DFT results

Q: What does hybrid DFT (HSE06) give for the (001) surface of MgY2 [Cmcm] (10.8 Å film)?
A: The average DOS within approximately ±0.2 eV of the Fermi level is 1.124 states/eV per atom.

Q: What does r²SCAN+SOC give for the (001) surface of Ti8Nb [I4/mmm] (8.0 Å thin film)?
A: The calculated band gap is 0.00 eV.

Task: estimate the DFT (PBEsol) result for the (110) surface of RhNiZn2 [Fm-3m] (4.1 Å film).
Answer: surface energy 1.83 J/m2

Q: What does BEEF-vdW give for Ca3YAu4 [Im-3m]?
A: The average DOS within approximately ±0.4 eV of the Fermi level is 0.660 states/eV per atom.

Q: What does DFT (r2SCAN) give for Sn3Ge3Si5C [Cm]?
A: The average DOS within approximately ±0.4 eV of the Fermi level is 0.088 states/eV per atom and the mixing energy relative to Sn6Si5C and Ge6Si5C in the Cm structure is -0.709 meV atom⁻¹.

Q: What does PET-OMat-S (machine-learned potential) give for HgIn2PbCl4 [C2/m]?
A: The modulus of rigidity (Hill average) is 5.66 GPa, the VRH-averaged elastic modulus E is 14.49 GPa, the Voigt-Reuss-Hill Poisson ratio ν_VRH is 0.280, the aggregate compressional wave velocity VP is 1.927 km s⁻¹, the transverse acoustic velocity vT in polycrystalline form is 1.065 km s⁻¹ and the Debye characteristic temperature from elastic data is 110.8 K.

Q: What does HISS+SOC give for a two-dimensional crystal of WReS4?
A: The electron affinity χ is 5.64 eV.

Q: What does hybrid DFT (HSE06) give for Co substituting for Ti in TiAl2 [I41/amd] (1 in 8) (remark: doubtful)?
A: The substitution energy E_sub is 1.27 eV.

Task: estimate the r²SCAN+rVV10 result for As_Se (5-fold site) in Ba2Se3 [I41md] (1 of 18 replaced).
Answer: net spin magnetic moment per cell 1 μB and highest spin magnetic moment among all atomic sites 0.321 μB

Q: What does hybrid DFT (HSE06) give for K substituting for Sr in SrY2Al9 [R-3m] (1 in 4)?
A: The average DOS within approximately ±0.4 eV of the Fermi level is 0.356 states/eV per atom.

Q: What does DFT (r2SCAN) give for the (100) surface of MgAg8In2 [C2/m] (13.9 Å thin film)?
A: The workfunction is 4.18 eV.

Q: What does DFT (PBEsol) give for the (010) surface of Ni2AlP [P21/c] (8.2 Å thin film)?
A: The average DOS within approximately ±0.2 eV of the Fermi level is 0.543 states/eV per atom.

Task: estimate the DFT (PBEsol) result for the (10-10) surface of Cu11Al [P-62m] (3.8 Å thin film) (remark: doubtful).
Answer: workfunction 4.51 eV

Q: What does DFT (PBEsol) give for BeZnTe2 [Pmc21]?
A: The transverse acoustic velocity vT in polycrystalline form is 2.360 km s⁻¹ and the Debye characteristic temperature from elastic data is 267.8 K.

Q: What does HISS give for a sheet of CuF3 [C2/m] (1 layer)?
A: The highest spin magnetic moment among all atomic sites is 1.334 μB.

Task: estimate the hybrid DFT (HSE06) result for the (101) surface of V3W2Al [P4/mmm] (11.7 Å thin film) (remark: doubtful: it includes the strain energy of another functional's geometry).
Answer: surface energy 3.21 J/m2

Task: estimate the AM05 result for neutral V_Cu (site 1 of 2) in YCuAl2 [C2/m] (cell size N_atoms = 36).
Answer: average DOS within approximately ±0.4 eV of the Fermi level 0.550 states/eV per atom

Q: What does PBEsol+DMFT give for Ge substituting for Nb in cubic perovskite BaNbO3 [Pm-3m] (12.5% Ge)?
A: The max. long-lived d moment (PM state) is 0.254 μB and the largest instantaneous d-shell moment m_inst is 1.502 μB.

Q: What does hybrid DFT (HSE06) give for the (11-20) surface of MgCN2 [P63/mmc] (6.5 Å film)?
A: The valence band maximum below the vacuum level is 6.28 eV.

Task: estimate the DFT (r2SCAN) result for CsAg3F6 [P1] (remark: doubtful: a missing or small moment may come from starting with too little spin, or none).
Answer: calculated electronic gap between occupied and empty levels 0.000 eV

Task: estimate the PET-OMAD-S (machine-learned potential) result for neutral H_i in Ba3Pd4Au4 [I-42m] (33 atoms per supercell, pure elements as reference).
Answer: formation enthalpy -0.20 eV

Task: estimate the DFT (PBEsol) result for BaSrRu2O6 [P63/mmc].
Answer: formation energy -1.89 eV/atom

Q: What does DFT (PBEsol) give for O_N (site 2 of 8) in ordered In0.125Al0.875N [Pm] (1 of 16 replaced)?
A: The substitution energy E_sub is -0.39 eV.

Q: What does r²SCAN+rVV10 give for neutral He_i in Fe2AlGe [Pm-3m] (cell size N_atoms = 32)?
A: The average DOS within approximately ±0.4 eV of the Fermi level is 0.707 states/eV per atom.